At the DFT-LDA level, 18R-ZnS shows a ΔH_f of -0.88 eV atom⁻¹. As measured, ZnS (zinc blende, F-43m) has a formation enthalpy of -203 kJ/mol (298 K).
At the DFT (PBEsol) level, B₄P₃As [P3m1] shows an isotropic aggregate V_S of 6.504 km s⁻¹ and a Debye temperature from elastic constants of 926.6 K.
At the HSE12 level, SrPdPb₃ [I4mm] (remark: without LO-TO splitting) shows a highest Γ-point phonon frequency of 156 1/cm.
According to WC, Sn₃SeTe₂ [I4/mmm] has a volume of 30.1 A^3/atom.
At the B3LYP level, AcLaTl₂Te₃Se [P1] (remark: doubtful: it includes the strain energy of another functional's geometry) shows an energy relative to the Pm ordering of -2.408 meV atom⁻¹.
At the hybrid DFT (HSE06) level, ordered NbVSi₂As₁.₅P₀.₅ [I4mm] shows a near-Fermi-level density of states (DOS, window half-width ≈ 0.4 eV) of 0.160 states/eV per atom.
According to DFT (r2SCAN), Ba₃CaGe₂O₉ [P3̄m1] (in the Ba₃CaSn₂O₉ lattice) has a near-Fermi-level density of states (DOS, window half-width ≈ 0.4 eV) of 0.749 states/eV per atom.
According to hybrid DFT (HSE06), TaO₂ [I4₁/a] (under +4.5% shear between [110] and [001]) has a mean NN distance of 1.974 Å, a minimum first-shell coordination distance d_min of Ta of 1.946 Å and a longest Ta–X distance (X = first-shell neighbor) of 2.164 Å.
According to HSEsol, gamma2-CoZn₁₃ has a calculated energy gap of 0.00 eV.
At the rMS-RPBEl level, Pb₃HgTe₄ [P4/mmm] (under 4 GPa pressure) (remark: doubtful: the average over energy may be far from the value at the Fermi level itself, and can even change the other way) shows a near-Fermi-level density of states (DOS, window half-width ≈ 0.2 eV) of 0.325 states/eV per atom.
At the MACE-MPA-0 (machine-learned potential) level, ordered In₀.₈Al₀.₂P₀.₄As₀.₆ [R3m] shows an elastic constant C44 of 21.03 GPa, a Poisson's ratio (Voigt–Reuss–Hill average) of 0.325, a Vickers hardness (empirical model) of 3.769 GPa, a polycrystalline P-wave velocity of 4.501 km s⁻¹, an isotropic aggregate V_S of 2.293 km s⁻¹ and a Debye temperature from elastic constants of 254.9 K.
According to PET-MAD-S 1.6 (machine-learned potential), Sn₄Ge₂Se₃Te₃ [P2/m] has a K_0 of 45 GPa.
At the DFT (r2SCAN) level, Ga2SbBi [P-4m2] shows a volume of 30.4 A^3/atom.
At the DFT (PBEsol) level, Ag₄CuNiSn₂ [Pm] (-0.5% axial strain in the [100] direction) shows a near-Fermi-level density of states (DOS, window half-width ≈ 0.2 eV) of 0.366 states/eV per atom.
According to DFT (PBEsol), Pt₂Ge₃ [P6₃/mmc] has a near-Fermi-level density of states (DOS, window half-width ≈ 0.2 eV) of 0.365 states/eV per atom.
According to GLLB-SC, NaLi2Rh3S6 [R-3] (-0.8% uniaxial strain along [0001]) has a m_e* of 0.61 m_0.